{"compound": "3C-silicon carbide", "space_group": "F-43m", "system": "Ca substituting for C, q = +2, Ca relaxed off-site, no electron–phonon scattering, defect density 1e20 cm⁻³", "method": "HSE06 (partly with r2SCAN force constants) + T-matrix and Boltzmann transport", "remark": "the same calculation in r2SCAN missed its lab check on dopants that give free carriers; the defect's scattering is probably a little low; may not be converged in the phonon mesh; from a small supercell, whose images affect the defect strongly", "lattice thermal conductivity at 200 K [W/(m K)]": 256, "lattice thermal conductivity at 400 K [W/(m K)]": 152, "lattice thermal conductivity at 600 K [W/(m K)]": 112}
{"compound": "zinc-blende ZnSe", "space_group": "F-43m", "system": "Al on Zn's site, charge +1, no free-carrier scattering, 1e20 defects/cm³", "method": "PBEsol (partly with r2SCAN force constants) + T-matrix and Boltzmann transport", "remark": "the same calculation in r2SCAN missed its lab check on dopants that give free carriers; the defect's scattering is probably a little low", "lattice thermal conductivity at 200 K [W/(m K)]": 25.6, "lattice thermal conductivity at 400 K [W/(m K)]": 11.9, "lattice thermal conductivity at 600 K [W/(m K)]": 7.39}